DFT results

Task: estimate the PBEsol+D3 result for a (100) slab of tetragonal MgHg₂Zn₂Te₅ in #119 (d_slab = 4.5 Å).
Answer: calculated Eg 1.9 eV

Task: estimate the DFT-HSE06 result for a (101) slab of tetragonal CaAgF₄ in #88 (d_slab = 9.9 Å) (remark: doubtful: the cells may differ in a second way, such as a distortion that only some of them made, so their differences needn't come from the stated change).
Answer: calculated Eg 0.0 eV

Task: estimate the DFT-PBEsol result for Mo2Sb3 in C2/m.
Answer: calculated Eg 0.0 eV

Task: estimate the PBEsol+D3 result for tetragonal MgCd₃S₄ in #115.
Answer: calculated Eg 1.5 eV

Task: estimate the DFT-HSE06 result for a thin (110)-oriented layer of MnCoPtGa (ca. 8 Å thick, outermost cobalt exchanged for iridium).
Answer: calculated Eg 0.0 eV

Task: estimate the v2-sregTM result for the (010) surface of YNiGa in Pnma (8.5 Å film).
Answer: calculated Eg 0.0 eV

Q: What does HSE12s give for Mg2MnCdS2Te2 in Cm?
A: The calculated Eg is 2.3 eV.

Task: estimate the WC result for a (111) slab of L12-ordered AgCu₃ (d_slab = 4.3 Å).
Answer: calculated Eg 0.0 eV

Q: What does DFT-HSE06 give for Au3Ag2In4 in P3m1?
A: The calculated Eg is 0.0 eV.

Q: What does DFT-HSE06 give for a (100) slab of orthorhombic Ga₂BN₃ in #44 (d_slab = 5.9 Å)?
A: The calculated Eg is 3.2 eV.

Q: What does r2SCAN+SOC give for MgHfPtPd in F-43m?
A: The calculated Eg is 0.0 eV.

Q: What does HSE03 give for a (110) slab of tetragonal Sc₃BiTe₂ in #139 (d_slab = 11.7 Å)?
A: The calculated Eg is 0.0 eV.